Calculated properties

Mg5ZnS6 [R3] / SevenNet-l3i5 (machine-learned potential) (remark: without LO-TO splitting) / highest-frequency Γ mode without LO–TO splitting: 337 cm-1
BeCd3S2Se2 [P3m1], biaxial ε∥ = +0.5%, (11-20) plane / GLLB-SC / harmonic mean of the directional hole effective masses: 0.482 m0
HfZrO4 (HZO) [Pmmn], biaxial ε∥ = +0.8%, (001) plane / LDA / calculated electronic band gap: 3.97 eV
Co3NiSi8 [R-3m], under uniaxial strain of -1% in the [11-20] direction / PET-OMAD-S (machine-learned potential) / atomic volume: 12.5 A^3/atom